First-principles data

| formula | symmetry | system | method | remark | result |
|---|---|---|---|---|---|
| InGaF<sub>4</sub> | C2/c | conduction electrons | r²SCAN + SOC | - | Seebeck coefficient at 300 K (doping 1e+18 per cm³) -413 μV/K; Seebeck coefficient at 300 K (doping 1e+19 per cm³) -222 μV/K; Seebeck coefficient at 300 K (doping 1e+20 per cm³) -73 μV/K; Seebeck coefficient at 300 K (doping 1e+21 per cm³) -51 μV/K |
| Mg<sub>3</sub>Hg<sub>2</sub>Se<sub>5</sub> | I-4m2 | mobile holes (h⁺) | HSE06 + SOC | - | Seebeck coefficient at 300 K (doping 1e+18 per cm³) 516 μV/K; Seebeck coefficient at 300 K (doping 1e+19 per cm³) 323 μV/K; Seebeck coefficient at 300 K (doping 1e+20 per cm³) 158 μV/K; Seebeck coefficient at 300 K (doping 1e+21 per cm³) 43 μV/K |
| KNaMg<sub>2</sub>Si<sub>4</sub>O<sub>10</sub>F<sub>2</sub> | C2/m | mobile holes (h⁺) | HSE06 + SOC | The holes are so heavy that they may hop rather than move in bands, which the calculation assumes | Seebeck coefficient at 300 K (doping 1e+18 per cm³) 740 μV/K; Seebeck coefficient at 300 K (doping 1e+19 per cm³) 542 μV/K; Seebeck coefficient at 300 K (doping 1e+20 per cm³) 344 μV/K; Seebeck coefficient at 300 K (doping 1e+21 per cm³) 148 μV/K |
| β-tantalum oxynitride | - | mobile holes (h⁺) | r²SCAN + SOC | - | Seebeck coefficient at 300 K (doping 1e+18 per cm³) 664 μV/K; Seebeck coefficient at 300 K (doping 1e+19 per cm³) 466 μV/K; Seebeck coefficient at 300 K (doping 1e+20 per cm³) 274 μV/K; Seebeck coefficient at 300 K (doping 1e+21 per cm³) 128 μV/K |
| Zn<sub>3</sub>BeS<sub>4</sub> | R3m | conduction electrons | r²SCAN + SOC | - | Seebeck coefficient at 300 K (doping 1e+18 per cm³) -307 μV/K; Seebeck coefficient at 300 K (doping 1e+19 per cm³) -131 μV/K; Seebeck coefficient at 300 K (doping 1e+20 per cm³) -60 μV/K |
| Ca<sub>3</sub>P<sub>6</sub>O<sub>6</sub>N<sub>8</sub> | P-3 | mobile holes (h⁺) | HSE06 + SOC | - | Seebeck coefficient at 300 K (doping 1e+18 per cm³) 607 μV/K; Seebeck coefficient at 300 K (doping 1e+19 per cm³) 409 μV/K; Seebeck coefficient at 300 K (doping 1e+20 per cm³) 214 μV/K; Seebeck coefficient at 300 K (doping 1e+21 per cm³) 51 μV/K |
| La3Ga5HfO14 | P321 | electrons | HSE06 + SOC | - | Seebeck coefficient at 300 K (doping 1e+18 per cm³) -379 μV/K; Seebeck coefficient at 300 K (doping 1e+19 per cm³) -191 μV/K; Seebeck coefficient at 300 K (doping 1e+20 per cm³) -58 μV/K |
| PbZrF<sub>6</sub> (lead hexafluorozirconate) | Cmme | conduction electrons | HSE06 + SOC | - | Seebeck coefficient at 300 K (doping 1e+18 per cm³) -703 μV/K; Seebeck coefficient at 300 K (doping 1e+19 per cm³) -505 μV/K; Seebeck coefficient at 300 K (doping 1e+20 per cm³) -312 μV/K; Seebeck coefficient at 300 K (doping 1e+21 per cm³) -130 μV/K |
| wadeite-type Rb<sub>2</sub>TiSi<sub>3</sub>O<sub>9</sub> | - | mobile holes (h⁺) | HSE06 + SOC | - | Seebeck coefficient at 300 K (doping 1e+18 per cm³) 745 μV/K; Seebeck coefficient at 300 K (doping 1e+19 per cm³) 547 μV/K; Seebeck coefficient at 300 K (doping 1e+20 per cm³) 349 μV/K; Seebeck coefficient at 300 K (doping 1e+21 per cm³) 162 μV/K |
| SbN<sub>2</sub>F<sub>5</sub> | Immm | conduction electrons | HSE06 + SOC | - | Seebeck coefficient at 300 K (doping 1e+18 per cm³) -531 μV/K; Seebeck coefficient at 300 K (doping 1e+19 per cm³) -334 μV/K; Seebeck coefficient at 300 K (doping 1e+20 per cm³) -153 μV/K; Seebeck coefficient at 300 K (doping 1e+21 per cm³) -46 μV/K |
| Bi<sub>3</sub>InO<sub>6</sub> | R-3 | conduction electrons | r²SCAN + SOC | - | Seebeck coefficient at 300 K (doping 1e+18 per cm³) -606 μV/K; Seebeck coefficient at 300 K (doping 1e+19 per cm³) -408 μV/K; Seebeck coefficient at 300 K (doping 1e+20 per cm³) -215 μV/K; Seebeck coefficient at 300 K (doping 1e+21 per cm³) -80 μV/K |
| trigonal selenium | P3<sub>1</sub>21 | conduction electrons | HSE06 + SOC | - | Seebeck coefficient at 300 K (doping 1e+18 per cm³) -378 μV/K; Seebeck coefficient at 300 K (doping 1e+19 per cm³) -191 μV/K; Seebeck coefficient at 300 K (doping 1e+20 per cm³) -64 μV/K; Seebeck coefficient at 300 K (doping 1e+21 per cm³) -48 μV/K |
| CuScTe<sub>2</sub> | R3m | conduction electrons | r²SCAN + SOC | The undoped crystal's own electrons and holes change the coefficient by 10 μV/K or more up to 10²⁰ per cm³ at 300 K, up to 10²⁰ at 600 K and up to 10²¹ at 900 K, and the second set's often at heavier doping and lower temperature too. Those values hang on the overlap, and on giving electrons and holes the same relaxation time. r2SCAN can close a real gap. HSE06 gives these bands a gap of 0.40 eV | Seebeck coefficient at 300 K (doping 1e+18 per cm³) -22 μV/K; Seebeck coefficient at 300 K (doping 1e+19 per cm³) -56 μV/K; Seebeck coefficient at 300 K (doping 1e+20 per cm³) -157 μV/K; Seebeck coefficient at 300 K (doping 1e+21 per cm³) -60 μV/K |
| WSeS | P-3m1 | holes | HSE06 + SOC | - | Seebeck coefficient at 300 K (doping 1e+18 per cm³) 450 μV/K; Seebeck coefficient at 300 K (doping 1e+19 per cm³) 256 μV/K; Seebeck coefficient at 300 K (doping 1e+20 per cm³) 93 μV/K; Seebeck coefficient at 300 K (doping 1e+21 per cm³) 35 μV/K |
| orthorhombic calcium bismuth tantalate | - | mobile holes (h⁺) | HSE06 + SOC | - | Seebeck coefficient at 300 K (doping 1e+18 per cm³) 724 μV/K; Seebeck coefficient at 300 K (doping 1e+19 per cm³) 526 μV/K; Seebeck coefficient at 300 K (doping 1e+20 per cm³) 330 μV/K; Seebeck coefficient at 300 K (doping 1e+21 per cm³) 158 μV/K |
| cubic strontium titanate | Pm-3m | conduction electrons | HSE06 + SOC | - | Seebeck coefficient at 300 K (doping 1e+18 per cm³) -589 μV/K; Seebeck coefficient at 300 K (doping 1e+19 per cm³) -392 μV/K; Seebeck coefficient at 300 K (doping 1e+20 per cm³) -206 μV/K; Seebeck coefficient at 300 K (doping 1e+21 per cm³) -73 μV/K |